rev-vdW-DF2 gives BaSr3H4As4 [Imm2] a cell volume per atom of 24.8 Å³/atom.
optB88-vdW predicts that InAlSb2 [P4/mmm] has a near-Fermi-level density of states (DOS, window half-width ≈ 0.2 eV) of 0.662 states/eV per atom.
DFT-PBEsol predicts that In4Sn [C2/m, no. 12] has a cell volume per atom of 25.8 Å³/atom.
r²SCAN+SOC predicts that Rb2LaBiTe2S2 [P2/m, no. 10] (remark: doubtful) has an effective mass of electrons of 0.34 m_e.
SOGGA11 predicts that InAl2B2N5 [Imm2, no. 44] (uniaxial strain ∥ [001]: +1.5%) has an E_strained − E_unstrained of 2.168 meV/atom and a uniaxial tensile stress (negative in compression) of 5.209 GPa.
DFT (LDA) gives MgIn2SnAs4 [I-42m, no. 121] ((001)-plane biaxial strain: +1.5%) a cell volume per atom of 27.5 Å³/atom.
DFT-r2SCAN predicts that Ta2CrCo [Fm-3m] has a net magnetic moment μ of 0.27 μB per atom.
DFT-HSE06 predicts that MgAgCu [P4/nmm, no. 129] (remark: doubtful: it includes the strain energy of another functional's geometry) has a ΔHf of -0.10 eV per atom.
PET-OMAD-S (machine-learned potential) gives RuB [P-6m2] (-1% biaxial strain in the (10-10) plane) (remark: without LO-TO splitting) a highest Γ-point phonon frequency of 592 cm^-1.
DFT-r2SCAN gives Hf4PtPd [P4/mmm, no. 123] a basal-plane resistivity due to electron-phonon scattering at 300 K of 15.21 uOhm cm, a ρc (phonon-limited, 300 K) of 21.39 uOhm cm, an electron-phonon coupling strength λ of 0.353 and a conduction-electron mean free path at 300 K of 8.191 nm.
PET-MAD-S 1.6 (machine-learned potential) predicts that LiCu3TiTe4 [P-43m, no. 215] has a ΔHf of -0.55 eV per atom.
WC gives Nb5W [C2/m] a near-Fermi-level density of states (DOS, window half-width ≈ 0.4 eV) of 1.221 states/eV per atom.
DFT-HSE06 predicts that Pd2PtAl3 [P4/mmm, no. 123] (remark: without LO-TO splitting) has a highest Γ-point phonon frequency of 321 cm^-1.
mBEEF predicts that SrIrZn [P-6m2] has a cell volume per atom of 23.0 Å³/atom.
DFT-PBEsol predicts that ordered In0.5Ga0.125Al0.375P [P-4m2, no. 115] (remark: without LO-TO splitting) has a highest Γ-point phonon frequency of 436 cm^-1.
DFT-HSE06 gives ordered MgTe0.25Se0.75 [Pm-3m, no. 221] ((111)-plane biaxial strain: +2%) (remark: without LO-TO splitting) a highest Γ-point phonon frequency of 255 cm^-1.
r²SCAN+SOC gives Ti3V3C2N4 [P3m1, no. 156] (remark: doubtful: it includes the strain energy of another functional's geometry) a ΔHf of -1.33 eV per atom.
DFT-HSE06 predicts that Sc3In2Al2N7 [R-3m, no. 166] ((0001)-plane biaxial strain: +1%) has a lattice parameter a of 3.150 Å, a c of 53.38 Å, a theoretical density of 5.608 g cm⁻³, a mean distance to the closest neighbouring atom of 2.198 Å, a minimum first-shell coordination distance d_min of In of 2.276 Å and a distance from indium to the furthest atom in its first coordination sphere of 2.301 Å.
DFT-r2SCAN gives ordered Hg0.25Mg0.75S0.25Te0.75 [Amm2, no. 38] a ΔHf of -0.89 eV per atom.
DFT-r2SCAN gives LuGaNb2O8 [Cm, no. 8] a theoretical density of 5.663 g cm⁻³, a mean distance to the closest neighbouring atom of 1.921 Å, a lattice parameter a of 12.89 Å, a cell parameter along the b axis of 3.873 Å, a c of 6.858 Å and a cell angle beta (conventional cell) of 106.9 °.
DFT-HSE06 predicts that B5N3Sb2 [Imm2, no. 44] has a near-Fermi-level density of states (DOS, window half-width ≈ 0.2 eV) of 0.123 states/eV per atom.
DFT-HSE06 predicts that AlB4N5 [I-4m2] (at 7.5 GPa) has a computed Eg of 4.64 eV.
PET-OMat-S (machine-learned potential) predicts that zinc(II) oxide (ZnO) [F-43m, no. 216] (uniaxial strain ∥ [001]: +3%) has an E_strained − E_unstrained of 2.379 meV/atom and a uniaxial tensile stress (negative in compression) of 2.106 GPa.
DFT-r2SCAN predicts that Sr2PbO4-type cadmium orthostannate (remark: doubtful) has an ε∞ (isotropic average) of 4.723 and an orientationally averaged refractive index in the long-wavelength limit of 2.173.
DFT-PBEsol predicts that ordered Mg1.5Zn0.5GeO4 [P-3m1, no. 164] has a bulk modulus K of 120 GPa.
DFT-r2SCAN predicts that Co3RhFe2Ga2 [Fmmm, no. 69] has a net magnetic moment μ of 1.26 μB per atom.
MS-B86bl gives Fe6IrRh2Au3 [C2/m] a near-Fermi-level density of states (DOS, window half-width ≈ 0.4 eV) of 0.652 states/eV per atom, a spin polarisation near the Fermi level of -41.10 % and a highest spin magnetic moment among all atomic sites of 3.169 μB.
r²SCAN+D3(BJ)-ATM predicts that BaLu2O4 [Fd-3m, no. 227] has a ΔHf of -3.57 eV per atom.
SCAN+rVV10 gives hafnium(IV) selenide (HfSe2) [Pca2_1, no. 29] a ΔHf of -1.29 eV per atom.
PET-OMAD-S (machine-learned potential) predicts that Ca6SeTe3S2 [C2, no. 5] has a bulk modulus K of 45 GPa.
DFT-HSE06 gives Cs2BaCd2O4 [C2/m, no. 12] a cell volume per atom of 22.8 Å³/atom.
PET-OMAD-S (machine-learned potential) gives cubic calcium difluoride (uniaxial strain ∥ [111]: -0.75%) an E_strained − E_unstrained of 0.207 meV/atom and a uniaxial tensile stress (negative in compression) of -0.678 GPa.